First-principles data

DD-PBE0 on HSE06 geometries predicts that C on Si's site next to vanadium (V, which isn't a vacancy) on Si's site in 4H-SiC (P63mc) (4H polytype, charge -1, spin 1, on the quasi-cubic site of Si and the quasi-cubic site of Si, about C1 symmetry, nucleus: Si with 4 C at 1.88 to 1.92 Å, 3.03 Å from the atom with the most spin) (remark: the isotropic part lacks core polarization) has an isotropic ²⁹Si hyperfine coupling a of -16.4 MHz and an axial ²⁹Si hyperfine coupling b (A∥ = a + 2b) of -0.76 MHz.